First-principles data

Crystal  Space group  Theory  Result
Ca3Ni2Ge3  Cmcm  DFT-r2SCAN  nearest neighbours (Ni–Ge) 2.39 Å; nearest neighbours (Ca–Ge) 2.96 Å
Ti4V3Co5  Amm2  DFT-r2SCAN  plasma frequency 2.21 eV; rms Fermi velocity 1.59 ×10⁵ m/s; resistivity times mean free path 16.9 ×10⁻¹⁶ Ω m²; lowest plasma frequency 1.66 eV; highest plasma frequency 2.74 eV; resistivity times mean free path along best axis 11.1 ×10⁻¹⁶ Ω m²
ScMoMn4  F-43m  DFT-r2SCAN  reflectance (450 nm) 54 %; reflectance (550 nm) 55 %; reflectance (633 nm) 55 %; reflectance (650 nm) 55 %
Fe2V3Sb(PO4)6  P1  r2SCAN+U  formation energy -2.34 eV/atom